DFT results

compound, space group, method, net magnetic moment [μB per atom]
LiBa3Pu2O9, Cm, DFT-r2SCAN, 0.07
blödite-type Na2Ni(SO4)2·4H2O, -, r2SCAN+U, 0.08
CsNiTiOF5, Imma, r2SCAN+U, 0.00
Ti6AuBi, Pm-3, DFT-r2SCAN, 0.00